Computed values

Calculations on LaZnSi(11-20) (No. 194) (4.2 Å thick) with HSE06 hybrid DFT yield an electronic density of states near the Fermi level (within about 0.2 eV) of 0.802 states/eV per atom. Calculations on Au2Sb(0001) (No. 194) (4.3 Å thick) with DFT (PBEsol) (remark: doubtful) yield an electronic density of states near the Fermi level (within about 0.2 eV) of 0.639 states/eV per atom.